Simulation summary

## Ti3Co3GeSi2 (space group P-62m, hexagonal)
MACE-MPA-0 (machine-learned potential) results
E_form: -0.73 eV per atom

## SbNbBi2Cl2 (space group P3m1, trigonal)
PBE+D3(BJ) results
E_form: -0.31 eV per atom

## HfTaC2 (space group P4/mmm, tetragonal)
DFT-LDA results
E_form: -0.87 eV per atom

## Li2VNbO6 (space group R3, rhombohedral)
DFT (PBE) results
E_form: -2.45 eV per atom

## Ba3TaSn2O9 (space group P4/mmm, tetragonal)
MACE-MPA-0 (machine-learned potential) results
E_form: -2.60 eV per atom

## ordered Ga0.5Al0.5As (space group Pmc21, orthorhombic)
MACE-MPA-0 (machine-learned potential) results
E_form: -0.42 eV per atom

## HfWTi2O8 (space group Pm)
r2SCAN+rVV10 results
remark: doubtful: it includes the strain energy of another functional's geometry
E_form: -3.13 eV per atom

## ReNiPt4Ga2 (space group R-3m, rhombohedral)
PET-OMat-S (machine-learned potential) results
E_form: -0.10 eV per atom